DFT results

r²SCAN shifted to the HSE06 gap gives CuAgLa2O2Te2 (P-4m2) a theoretical E_onset − E_g of 0.26 eV, a photon energy hν at the 10 per micron onset of direct absorption of 3.15 eV, a 589 nm absorption coefficient due to k-conserving transitions of 0.00 per μm and a theoretical maximum power conversion efficiency of a 0.5 μm thick solar cell from direct absorption of 8.1 %. r²SCAN+rVV10 shifted to the HSE06 gap gives HgAg2I4 (P-42m) a theoretical E_onset − E_g of 0.02 eV, a photon energy hν at the 10 per micron onset of direct absorption of 2.93 eV, a 589 nm absorption coefficient due to k-conserving transitions of 2.1 per μm and a theoretical maximum power conversion efficiency of a 0.5 μm thick solar cell from direct absorption of 21.1 %. r²SCAN+U shifted to the HSE06 gap gives CeTiSbO6 (P312) a theoretical E_onset − E_g of 2.59 eV, a photon energy hν at the 10 per micron onset of direct absorption of 5.76 eV, a 589 nm absorption coefficient due to k-conserving transitions of 0.00 per μm and a theoretical maximum power conversion efficiency of a 0.5 μm thick solar cell from direct absorption of 0.7 %. r²SCAN+rVV10 shifted to the HSE06 gap gives CsBrCl (I4/mmm) a theoretical E_onset − E_g of 0.00 eV, a photon energy hν at the 10 per micron onset of direct absorption of 3.31 eV, a 589 nm absorption coefficient due to k-conserving transitions of 0.00 per μm and a theoretical maximum power conversion efficiency of a 0.5 μm thick solar cell from direct absorption of 2.3 %. r²SCAN shifted to the HSE06 gap gives BaF4 (R-3m) a theoretical E_onset − E_g of 0.00 eV, a photon energy hν at the 10 per micron onset of direct absorption of 3.13 eV, a 589 nm absorption coefficient due to k-conserving transitions of 0.00 per μm and a theoretical maximum power conversion efficiency of a 0.5 μm thick solar cell from direct absorption of 3.2 %. r²SCAN+rVV10 shifted to the HSE06 gap gives CuAu-ordered CuInTe2 (P-4m2) a theoretical E_onset − E_g of 0.03 eV, a photon energy hν at the 10 per micron onset of direct absorption of 1.89 eV, a 589 nm absorption coefficient due to k-conserving transitions of 15 per μm and a theoretical maximum power conversion efficiency of a 0.5 μm thick solar cell from direct absorption of 27.3 %. r²SCAN shifted to the HSE06 gap gives PuAcYO6 (P-31c) a theoretical E_onset − E_g of 0.10 eV, a photon energy hν at the 10 per micron onset of direct absorption of 4.23 eV, a 589 nm absorption coefficient due to k-conserving transitions of 0.00 per μm and a theoretical maximum power conversion efficiency of a 0.5 μm thick solar cell from direct absorption of 5.1 %. r²SCAN+rVV10 shifted to the HSE06 gap predicts that GaScSr2Se5 (Cmc21) has a theoretical E_onset − E_g of 0.08 eV, a photon energy hν at the 10 per micron onset of direct absorption of 3.33 eV, a 589 nm absorption coefficient due to k-conserving transitions of 0.00 per μm and a theoretical maximum power conversion efficiency of a 0.5 μm thick solar cell from direct absorption of 15.3 %. r²SCAN shifted to the HSE06 gap gives Tc2La5O12 (C2/m) a theoretical E_onset − E_g of 0.07 eV, a photon energy hν at the 10 per micron onset of direct absorption of 0.73 eV, a 589 nm absorption coefficient due to k-conserving transitions of 0.75 per μm and a theoretical maximum power conversion efficiency of a 0.5 μm thick solar cell from direct absorption of 7.3 %. r²SCAN shifted to the HSE06 gap predicts that Zn5Se4S (R3m) has a theoretical E_onset − E_g of 0.06 eV, a photon energy hν at the 10 per micron onset of direct absorption of 3.88 eV, a 589 nm absorption coefficient due to k-conserving transitions of 0.00 per μm and a theoretical maximum power conversion efficiency of a 0.5 μm thick solar cell from direct absorption of 11.8 %. r²SCAN shifted to the HSE06 gap gives CrScN2 (R-3m) a theoretical E_onset − E_g of 0.05 eV, a photon energy hν at the 10 per micron onset of direct absorption of 2.80 eV, a 589 nm absorption coefficient due to k-conserving transitions of 0.00 per μm and a theoretical maximum power conversion efficiency of a 0.5 μm thick solar cell from direct absorption of 11.8 %. r²SCAN+rVV10 shifted to the HSE06 gap predicts that AgYTeS (R-3m) has a theoretical E_onset − E_g of 0.48 eV, a photon energy hν at the 10 per micron onset of direct absorption of 2.89 eV, a 589 nm absorption coefficient due to k-conserving transitions of 0.00 per μm and a theoretical maximum power conversion efficiency of a 0.5 μm thick solar cell from direct absorption of 6.6 %. r²SCAN shifted to the HSE06 gap predicts that MoCu3O3F3 (R3) has a theoretical E_onset − E_g of 0.03 eV, a photon energy hν at the 10 per micron onset of direct absorption of 2.15 eV, a 589 nm absorption coefficient due to k-conserving transitions of 6.4 per μm and a theoretical maximum power conversion efficiency of a 0.5 μm thick solar cell from direct absorption of 23.9 %. r²SCAN+rVV10 shifted to the HSE06 gap predicts that Tl3RbBr8 (C2/m) has a theoretical E_onset − E_g of 0.01 eV, a photon energy hν at the 10 per micron onset of direct absorption of 3.14 eV, a 589 nm absorption coefficient due to k-conserving transitions of 0.00 per μm and a theoretical maximum power conversion efficiency of a 0.5 μm thick solar cell from direct absorption of 8.0 %. r²SCAN+rVV10 shifted to the HSE06 gap predicts that GaMg2AgSe4 (I-42m) has a theoretical E_onset − E_g of 0.10 eV, a photon energy hν at the 10 per micron onset of direct absorption of 3.53 eV, a 589 nm absorption coefficient due to k-conserving transitions of 0.00 per μm and a theoretical maximum power conversion efficiency of a 0.5 μm thick solar cell from direct absorption of 10.1 %. r²SCAN+rVV10 shifted to the HSE06 gap predicts that PuGaIn2Br6 (R3) has a theoretical E_onset − E_g of 0.23 eV, a photon energy hν at the 10 per micron onset of direct absorption of 4.80 eV, a 589 nm absorption coefficient due to k-conserving transitions of 0.00 per μm and a theoretical maximum power conversion efficiency of a 0.5 μm thick solar cell from direct absorption of 4.7 %.